| Crystal | Space group | System | Functional | Remark | Result |
|---|---|---|---|---|---|
| wurtzite ZnSe | P63mc, No. 186 | +1.6% uniaxial strain along [0001], other dimensions held | MACE-MPA-0 (machine-learned potential) | - | energy relative to the unstrained cell 2.042 meV/atom; uniaxial stress, positive in tension 1.689 GPa |
| CaAgGaSb2 | P3m1, No. 156 | -1% biaxial strain in the (10-10) plane | SevenNet-0 (machine-learned potential) | - | energy relative to the unstrained cell 0.636 meV/atom; mean in-plane stress, positive in tension -0.376 GPa |
| Ga3SbS4 | I4/mmm, No. 139 | -4.5% biaxial strain in the (001) plane | PBE | - | energy relative to the unstrained cell 40.21 meV/atom; mean in-plane stress, positive in tension -7.927 GPa |
| GeSi2 | P-3m1, No. 164 | +2% biaxial strain in the (0001) plane | SevenNet-0 (machine-learned potential) | - | energy relative to the unstrained cell 7.579 meV/atom; mean in-plane stress, positive in tension 2.776 GPa |
| Cu2CN2 | I4/mmm, No. 139 | -2.25% biaxial strain in the (100) plane | r2SCAN | - | energy relative to the unstrained cell 6.367 meV/atom; mean in-plane stress, positive in tension -3.687 GPa |
| rutile GeO2 | - | -1.2% uniaxial strain along [001] | PET-OMAD-S (machine-learned potential) | - | energy relative to the unstrained cell 1.790 meV/atom; uniaxial stress, positive in tension -5.084 GPa |
| W5MoN6 | P-6m2, No. 187 | +1.5% biaxial strain in the (0001) plane | PET-OMat-S (machine-learned potential) | - | energy relative to the unstrained cell 7.509 meV/atom; mean in-plane stress, positive in tension 7.498 GPa |
| AlPO4 | P21, No. 4 | +3% biaxial strain in the (010) plane | MACE-MPA-0 (machine-learned potential) | - | energy relative to the unstrained cell 5.461 meV/atom; mean in-plane stress, positive in tension 1.800 GPa |
| WGeSi | Cm, No. 8 | +2.4% uniaxial strain along [100], other dimensions held | SevenNet-l3i5 (machine-learned potential) | - | energy relative to the unstrained cell 7.996 meV/atom; uniaxial stress, positive in tension 6.992 GPa |
| Na4AgF3Br2 | Immm, No. 71 | +2% uniaxial strain along [010], other dimensions held | PET-MAD-S 1.6+D3(BJ) (machine-learned potential) | - | energy relative to the unstrained cell 1.370 meV/atom; uniaxial stress, positive in tension 1.181 GPa |
| ordered Hf0.5Zr0.5O2 | Pc, No. 7 | +2.4% uniaxial strain along [010], other dimensions held | MACE-MPA-0 (machine-learned potential) | - | energy relative to the unstrained cell 6.132 meV/atom; uniaxial stress, positive in tension 6.439 GPa |
| Cd3HgSTe3 | Pm, No. 6 | +1% biaxial strain in the (100) plane | RPBE | - | energy relative to the unstrained cell 1.466 meV/atom; mean in-plane stress, positive in tension 0.643 GPa |
| Ga8P3As2Sb3 | Pm, No. 6 | +2.4% biaxial strain in the (100) plane, other dimensions held | LDA | - | energy relative to the unstrained cell 13.38 meV/atom; mean in-plane stress, positive in tension 3.588 GPa |
| HfS3 | P21/m, No. 11 | +4.5% biaxial strain in the (001) plane | PBE+D3(BJ) | - | energy relative to the unstrained cell 34.18 meV/atom; mean in-plane stress, positive in tension 5.814 GPa |
| rock-salt NaH | - | -1.5% biaxial strain in the (001) plane | PBE | - | energy relative to the unstrained cell 1.299 meV/atom; mean in-plane stress, positive in tension -1.049 GPa |
| skutterudite NiSb3 | - | -1.5% biaxial strain in the (110) plane | MACE-MPA-0 (machine-learned potential) | - | energy relative to the unstrained cell 4.846 meV/atom; mean in-plane stress, positive in tension -2.142 GPa |
| PtSn4 | Ccce, No. 68 | -3% uniaxial strain along [001] | PET-MAD-S 1.6 (machine-learned potential) | - | energy relative to the unstrained cell 5.837 meV/atom; uniaxial stress, positive in tension -2.521 GPa |
| ordered Cd0.6Zn0.4S | R3m, No. 160 | +1% uniaxial strain along [11-20] | PET-OMat-S (machine-learned potential) | - | energy relative to the unstrained cell 0.422 meV/atom; uniaxial stress, positive in tension 0.574 GPa |
| B3PAs2 | Imm2, No. 44 | +2.4% biaxial strain in the (100) plane | r2SCAN | - | energy relative to the unstrained cell 17.65 meV/atom; mean in-plane stress, positive in tension 8.748 GPa |
| zircon (ZrSiO4) | - | -0.75% uniaxial strain along [001] | PET-OMat-S (machine-learned potential) | - | energy relative to the unstrained cell 0.690 meV/atom; uniaxial stress, positive in tension -2.648 GPa |
| TaNbO5 | C2/m | +2% uniaxial strain along [010], other dimensions held | PBE | - | energy relative to the unstrained cell 10.63 meV/atom; uniaxial stress, positive in tension 12.12 GPa |
| Pb7SSe3Te3 | Cm, No. 8 | +3% shear strain between [100] and [010] | GFN1-xTB (tight binding) | doubtful: the cells may differ in a second way, such as a distortion that only some of them made, so their differences needn't come from the stated change | energy relative to the unstrained cell -10.30 meV/atom; shear stress 0.170 GPa |
| Ni2Pt2GeSi3 | Pm, No. 6 | +1.6% uniaxial strain along [010], other dimensions held | PBE | - | energy relative to the unstrained cell 2.311 meV/atom; uniaxial stress, positive in tension 3.222 GPa |
| Cd2SSe | Cm | -1% biaxial strain in the (100) plane | Stillinger-Weber (force field) | - | energy relative to the unstrained cell 1.902 meV/atom; mean in-plane stress, positive in tension -1.175 GPa |
| Ti6VSiC4 | P-6m2, No. 187 | +3% biaxial strain in the (10-10) plane | SevenNet-l3i5 (machine-learned potential) | - | energy relative to the unstrained cell 20.67 meV/atom; mean in-plane stress, positive in tension 8.716 GPa |
| MoO3 | - | freestanding sheet, +3% biaxial strain in its plane | PET-OMAD-S (machine-learned potential) | - | energy relative to the unstrained cell 13.82 meV/atom; mean in-plane stress, positive in tension 3.766 N/m |
| La3TiAl2O9 | P4/mmm, No. 123 | +2% uniaxial strain along [110], other dimensions held | PET-OMat-S (machine-learned potential) | - | energy relative to the unstrained cell 4.576 meV/atom; uniaxial stress, positive in tension 6.224 GPa |
| beta-cristobalite SiO2 | I-42d | +1% biaxial strain in the (001) plane | PBE | - | energy relative to the unstrained cell 0.127 meV/atom; mean in-plane stress, positive in tension 0.418 GPa |
| Ni3Cu3Sn2 | Pmm2, No. 25 | +1% biaxial strain in the (001) plane | MACE-MPA-0 (machine-learned potential) | - | energy relative to the unstrained cell 1.572 meV/atom; mean in-plane stress, positive in tension 1.824 GPa |
| ordered NiGe0.5Si0.5 | P21, No. 4 | -2.4% biaxial strain in the (001) plane, other dimensions held | PET-OMat-S (machine-learned potential) | - | energy relative to the unstrained cell 15.41 meV/atom; mean in-plane stress, positive in tension -8.909 GPa |
| ordered Ge0.875Si0.125 | P3m1, No. 156 | -1.5% uniaxial strain along [11-20] | Tersoff (force field) | - | energy relative to the unstrained cell 2.262 meV/atom; uniaxial stress, positive in tension -2.155 GPa |
| Co2Si-type Ni2Ge | - | -2.25% biaxial strain in the (001) plane, other dimensions held | PET-MAD-S 1.6 (machine-learned potential) | - | energy relative to the unstrained cell 12.96 meV/atom; mean in-plane stress, positive in tension -8.550 GPa |